Ba3Mg3Au6ZnCd2 (space group C2) was studied in SevenNet-l3i5 (machine-learned potential), where its transverse sound velocity v_t of the polycrystalline aggregate equals 1.191 km/s and its Debye temperature from elastic constants equals 134.9 K.
AuAg₅La₂Ca (space group Amm2) was studied in PET-OMat-S (machine-learned potential), where its transverse sound velocity v_t of the polycrystalline aggregate equals 1.306 km/s and its Debye temperature from elastic constants equals 150.4 K.